Calculations on gaseous Si(NMe2)2(OiPr) (name: bis(dimethylamido)(isopropoxo)silicon) with ωB97M-V//ωB97X-D3(BJ) (remark: not checked against measurements) yield a vertical ionization energy of 6.60 eV, an adiabatic ionization energy of 5.05 eV, a vertical electron affinity of 0.37 eV, an adiabatic electron affinity of 1.28 eV and an anion vertical detachment energy of 1.91 eV.
With ωB97M-V/SMD//B3LYP-D4, we obtain for HCl attack on an Al(OH)2(H2O)-SbH2 cluster representing AlSb with Al–Sb bond rupture in aqueous medium (1 M pre-complexed etchant, +3 explicit H2O, new metal-ligand bond forms first) (remark: this method missed its lab check; includes the metal's uptake of water; the metal may hold too few waters) an electronic energy of the product complex relative to the separated reactants of -137.5 kJ/mol.
Calculations on an ordered monolayer of the thiol C11H24S (R-SH → RS* + ½ H2, R = undecyl) on adsorbate-free Co(0001) surface (packing density 5.44 molecules/nm², 2 per supercell) with rev-vdW-DF2 (remark: this kind of calculation missed its lab check) yield a monolayer thickness (from the uncoated surface's top atom to the molecules', not counting H) of 14.7 Å.
With LC-ωPBE-D3(BJ)/SMD//B3LYP-D4, we obtain for the aqueous cleavage of the Si-C bond of Si(OH)3-CH=CH2 (a cluster model of a low-k film, as made or after a plasma) by water (direct pathway with no adduct intermediate, in pure water, 3 extra water molecules treated explicitly) (remark: this method missed its lab check; the change with temperature is unreliable; a lower path may exist) a log10 of the Eyring rate per bond in s⁻¹ (80 °C, in pure water) of -13.3 and a log10 of the Eyring rate per bond in s⁻¹ (160 °C, in pure water) of -10.1.
Calculations on Ta solute at the bcc Mo Σ13 (431)[-111] STGB (Mo-site substitution, solute areal density 0.99 nm⁻²) with r²SCAN yield a shortest Ta-Mo distance of 2.73 Å, a Bader charge of the Ta solute of 0.72 e and an expansion normal to the boundary, relative to the clean one of 0.01 Å.
With transition-state theory on HSE06-D3(BJ)//r²SCAN+rVV10, we obtain for the reaction [C2H3O2]* + HfCpCl3 → Cl* + [C2H3O2]Hf(C5H5)Cl2 (HfCpCl3 = trichloro(cyclopentadienyl)hafnium) at a full inhibitor layer of acetic acid (bound by AcOH + OH* → C2H3O2* + H2O; 3.4 per nm²) on amorphous SiO2 with 4.1 OH per nm² (1.45 nm² cell, gas at 10 Pa) (remark: not checked against measurements; an unconfirmed saddle; one patch of a glass that a learned potential made; the slab has a lower form; with estimated vibrations) a log10 of the net rate per site in s⁻¹, ignoring competing reactions (150 °C) of -5.9, a log10 of the net rate per site in s⁻¹, ignoring competing reactions (250 °C) of -5.3 and a log10 of the net rate per site in s⁻¹, ignoring competing reactions (350 °C) of -4.8.
Calculations on a 5-layer stack of BN in Ab Ca Ac Ca Ab stacking (sites lettered from the bottom, anions in capitals) with HSE06 on r²SCAN+rVV10 geometries (remark: not checked against measurements) yield a calculated band gap of 5.62 eV.
Calculations on an In atom (neighbours O at 2.09, 2.15, 2.16 and 2.16 Å; nearest metal Zn at 2.91 Å; 1.85 Å from the defect) with the most spin in its sphere at an O vacancy (charge +1; the missing O was bonded to 3 In and 1 Zn; nearest metals In at 1.9 Å, Zn at 2.2 Å, In at 2.5 Å, In at 2.8 Å and In at 2.9 Å) in low-density amorphous InGaZnO4 (5.53 g/cm³) with LAK on r²SCAN geometries (remark: not checked against measurements; a learned potential made the glass; the isotropic part lacks core polarization; this form is never the stable one in HSE06) yield an isotropic ¹¹⁵In hyperfine coupling of 2369 MHz, a principal ¹¹⁵In hyperfine value (smallest in size) of 2293 MHz, a principal ¹¹⁵In hyperfine value (middle in size) of 2297 MHz and a principal ¹¹⁵In hyperfine value (largest in size) of 2516 MHz.
Calculations on the reaction CH3Cl* → CH3* + Cl* on Co/Si-terminated CoSi2(110) with RPBE//rev-vdW-DF2 yield an activation barrier from the adsorbed reactant of 1.22 eV and an energy of the transition state relative to the gas-phase reactant of 1.19 eV.
Calculations on MoCl5 adsorbed on a full inhibitor layer of p-toluidine (bound by toluidine → C7H8N* + ½ H2; 2.0 per nm²) on W(110) (clean surface) (1.48 nm² supercell) with transition-state theory on r²SCAN+rVV10 (remark: not checked against measurements; each molecule is taken to wait as the bound ion; the adsorbed precursor is ionized, so this holds only at about one per cell; with estimated vibrations) yield a Arrhenius activation energy of molecular desorption (400 °C) of 2.96 eV, a log10 of the prefactor of molecular desorption in s⁻¹ (400 °C) of 16.8, a log10 of the rate constant of molecular desorption in s⁻¹ (250 °C) of -11.7, a log10 of the rate constant of molecular desorption in s⁻¹ (400 °C) of -5.3 and a log10 of the rate constant of molecular desorption in s⁻¹ (550 °C) of -1.3.
With transition-state theory on HSE06-D3(BJ)//r²SCAN+rVV10, we obtain for the reaction O-H* + Mo(NtBu)2(NMe2)2 → O-Mo(NtBu)(NHtBu)(NMe2)2* (Mo(NtBu)2(NMe2)2 = bis(tert-butylimido)bis(dimethylamido)molybdenum) on β-Si3N4(0001) surface terminated with 6.0 OH nm⁻² and 6.0 NH nm⁻² (1.50 nm² surface unit cell, gas-phase pressure of 10 Pa) (remark: r2SCAN+rVV10 missed its lab check on sticking probabilities; a lower path may exist; the slab has a lower form; with estimated vibrations) a log10 of the rate constant of the reaction from the adsorbed state in s⁻¹ (250 °C) of 5.5.
With r²SCAN+rVV10, we obtain for a freestanding rutile-type TiO2 (P42/mnm) nanosheet with (110) faces and a thickness of 4 cation layers (2 by 1 cell, top and bottom faces each with 2 × (peroxidic O added) per 38 Å² cell) (remark: not checked against measurements) an effective coordination number in cation layer 1 (counted from the surface, mean of both faces) of 5.9 and an effective coordination number in cation layer 2 (counted from the surface, mean of both faces) of 5.8.
With transition-state theory on optB88-vdW//r²SCAN+rVV10, we obtain for the reaction Mo(CO)6 → Mo(CO)5* + CO on wurtzite-type CoO(0001) surface with a bridging OH coverage of 5.7 nm⁻² (model of the native oxide of Co) (1.40 nm² surface unit cell, gas-phase pressure of 10 Pa) (remark: not checked against measurements; this method nearly closes the oxide's gap) a log10 of the rate constant of desorption of the gaseous product in s⁻¹ (250 °C) of 11.8.
Calculations on the band of the Zn-O stretch of O bonded to Mo and Zn (mixed with the skeletal bend at Mo bonded to Cl and four O; one mode per cell) at the reacting site after the step O-H* + MoO2Cl2 → O-MoO2Cl* + HCl on hydroxylated wurtzite ZnO(0001), with 5.6 bridging OH per nm² (1.1 nm² cell) with GGA-PBEsol (remark: not checked against measurements; the slab has an unscreened polarization field; the product may have lower forms; rough, from few k-points) yield an infrared intensity (per cell, summed over both in-plane directions) of 1.7 km/mol.
With r²SCAN ΔSCF on r²SCAN+rVV10 geometries, we obtain for a C atom (bonded to H and 2 C, and to Ru of the surface; one of 4 alike) of intact adsorbed MgCp2 on bare Ru(0001) slab (adsorption density 0.99 nm⁻²) (remark: its lab check passed, but had no case like this; partly dissociated, with a bond stretched by over 18%) a core-level C 1s binding energy (from the Fermi level, calibrated to one measured line) of 284.03 eV.
Calculations on RuO4 on O-precovered Ir(111) (quarter monolayer, fcc hollows, 2×2 periodicity) (intact molecule, surface coverage 0.98 nm^-2) with rev-vdW-DF2 (remark: a bond of the surface opens) yield a shortest bond from adsorbate O to surface Ir of 1.97 Å.
With rev-vdW-DF2, we obtain for AlBr2Cl* → AlBr2* + Cl* on Al/Sc-terminated Al3Sc(111) (remark: this method puts whole depositions too far uphill) a reaction energy (each species adsorbed separately) of -0.13 eV.
Calculations on the Zr-Al compound Zr3Al2 (P42/mnm) (structure optimized with r2SCAN) with r²SCAN + Boltzmann transport with a constant mean free path (remark: not checked against measurements) yield a transverse orbital magnetoresistance Δρ/ρ (averaged over three axes, with field times mean free path at 100 T nm) of 3.9 %, a transverse orbital magnetoresistance Δρ/ρ (averaged over three axes, with field times mean free path at 1000 T nm) of 68 %, a longitudinal orbital magnetoresistance Δρ/ρ (averaged over three axes, with field times mean free path at 100 T nm) of 1.9 % and a longitudinal orbital magnetoresistance Δρ/ρ (averaged over three axes, with field times mean free path at 1000 T nm) of 23 %.
Calculations on Y on Mo's site in 2H-MoSe2 (P63/mmc) with r²SCAN+rVV10 with HSE06 band edges (remark: this method missed its lab check) yield a highest stable charge of 0.00 e.
Calculations on the reaction of [SiO(OH)3]⁻ with C4H6O5 in water to give [Si(C4H4O5)(OH)3]⁻ and H2O (ligand, in any protonation state: L-malate) with ωB97M-V/SMD//B3LYP-D4 with 12 explicit outer waters (remark: not checked against measurements, and ωB97M-V/SMD's mean absolute error on binding constants is 1.8 log units) yield a log10 of the equilibrium constant at 25 °C of 4.7 and a standard Gibbs energy of reaction at 25 °C of -27.1 kJ/mol.
With ωB97X-D3(BJ), we obtain for gaseous Si(OH)(OtBu)2⁻ (singlet, anion of: bis(tert-butoxo)(hydroxo)silicon) a shortest Si-O distance (center to ligand) of 1.720 Å, a longest Si-O distance (center to ligand) of 1.767 Å, a smallest O-Si-O angle of 94 degrees and a largest O-Si-O angle of 100 degrees.
Calculations on the gas-phase dissociative ionization e⁻ + SnCl2(OtBu) → SnCl2 + OtBu⁺ (rearranged) + 2 e⁻ with PBE0-D3(BJ)//ωB97X-D3(BJ) (remark: not checked against measurements) yield a thermochemical threshold energy at 0 K of 7.28 eV.
Calculations on chromium-doped Hf0.5Zr0.5O2 in the polar Pca2_1 phase, Cr on 6.25% of cation sites with compensating V_O on 1.56% of O sites (zero external stress, one Hf15Zr15Cr2O63 SQS supercell, one domain, index 1 for the long axis and 3 for the polar axis, pointing along P relative to fluorite) with HSE (remark: not checked against measurements) yield an elastic constant C44 of 88 GPa, an elastic constant C55 of 70 GPa and an elastic constant C66 of 119 GPa.
With r²SCAN, we obtain for P42/nmc tetragonal Hf0.5Zr0.5O2 containing 6.25% cerium on the metal sites (-1% biaxial strain relative to the polar phase's (001) plane, lowest-energy orientation for this phase, one Hf15Zr15Ce2O64 SQS cell) (remark: not checked against measurements) a mean optical permittivity of 5.05.
Calculations on the gas-phase ion-pair formation e⁻ + InMe2(CF3) → InMe(CF3)⁺ + CH3⁻ + e⁻ with CCSD(T)//ωB97X-D3(BJ) (remark: not checked against measurements) yield a thermochemical threshold energy at 0 K of 9.48 eV.
Calculations on Ta(CH3OH)(CH3O)N* → Ta(CH3O)N* + CH3OH* on TaN(10-11) (ε phase, N-term.) with harmonic transition-state theory on r²SCAN+rVV10//rev-vdW-DF2 (remark: the same calculation in rev-vdW-DF2 missed its lab check on barriers; the barrier may be far too high, as the path may not begin at the reactant's lowest pose) yield a log10 of the forward rate constant in s⁻¹ (200 °C) of 6.4, a log10 of the forward rate constant in s⁻¹ (300 °C) of 7.9, a log10 of the forward rate constant in s⁻¹ (400 °C) of 8.9 and a log10 of the backward rate constant in s⁻¹ (300 °C, per site at unit coverages) of 5.6.
Calculations on [Zn(NH3)3(OH)]⁺(aq) (tetrahedral coordination, spin singlet) with ωB97M-V/SMD//B3LYP-D4 with 12 explicit outer waters yield a total intrinsic atomic orbital charge on the outer waters of -0.02 e.
Calculations on the jump of one solute Ir atom into a neighboring Nb vacancy in Nb (Im-3m) (2.86 Å jump with fractional vector 0.5, 0.5, 0.5) with RPBE (remark: not checked against measurements) yield an energy barrier of 1.40 eV.
Calculations on an O atom (neighbours In at 2.13 Å (which has 5 O), In at 2.14 Å (5 O), In at 2.21 Å (6 O), In at 2.24 Å (6 O); 3.0 Å from the defect) at interstitial H (charge -1; as H on metal; nearest metals In at 2.0 Å, In at 2.0 Å, Zn at 2.4 Å, Zn at 2.8 Å and In at 3.6 Å) in a-InGaZnO (In:Ga:Zn = 5:1:3) with LAK on r²SCAN geometries (remark: such values missed their lab check; a learned potential made the glass; usually not the lowest form at this charge) yield a quadrupole coupling C_Q of ¹⁷O of 1.89 MHz and a field-gradient asymmetry η of 0.29.
Calculations on the first intermediate in the aqueous cleavage of the Si-O bond of Si(OH)3-OSi(OH)3 (a cluster model of SiO2) by water (helped by H2SO4) (3 further explicit waters, etchant at 1 mol/L, its parts already together, associative path; at this point: adduct) with ωB97M-V/SMD//B3LYP-D4 yield a Si-O Wiberg bond order (bond to the leaving group) of 0.66, an intrinsic atomic orbital charge on the central Si of 1.89 e and an intrinsic atomic orbital charge on the leaving O of -1.02 e.
Calculations on gaseous MoF2 (name: molybdenum difluoride) with CCSD(T)//ωB97X-D3(BJ) (remark: not checked against measurements; a ground state's spin is unsure) yield an adiabatic electron affinity of 1.43 eV and an anion vertical detachment energy of 2.00 eV.
Calculations on an interstitial O2 molecule in amorphous In-Ga-Zn oxide (In:Ga:Zn = 3:2:1) (at a site beside a void where it rests at charge 0 as a triplet O2 molecule, with O bonded to no metal, and O bonded to no metal) with HISS (remark: a learned potential made the glass; not checked against measurements, and a related check on crystals missed; one site in one model) yield a transition level below conduction band (0/-1) of 0.22 eV.